Simulation summary

Calculations on platinum on the aluminum site (Pt(Al)) in ordered In₀.₁₂₅Al₀.₈₇₅N [Cm, No. 8] (atomically ordered alloy, substitution at the 2a Wyckoff site, 4 neighbouring N atoms, average site–N distance 1.91 Å) with r2SCAN meta-GGA yield a nearest-neighbour Pt–N distance, charge state -2 of 2.07 angstrom, an off-center distance of the Pt dopant, charge state -2 of 0.53 angstrom, a nearest-neighbour Pt–N distance, charge state -3 of 2.10 angstrom and an off-center distance of the Pt dopant, charge state -3 of 0.72 angstrom.